Eu1 La1 Pt2 Zn2 in P-3m1, #164 was studied in MACE-MPA-0 (machine-learned potential), where its lowest Γ-point phonon frequency excluding acoustic modes (imaginary reported as negative) equals 56.64 cm-1.
Al1 Bi1 La1 O6 Ru1 in R3, #146 (under 3 GPa pressure) was studied in r2SCAN+D3(BJ), where its DOS within ~0.2 eV of EF equals 0.400 states/eV per atom, its electron spin polarization in an energy window around EF equals -99.88 % and its largest atomic spin magnetic moment equals 0.645 Bohr magnetons.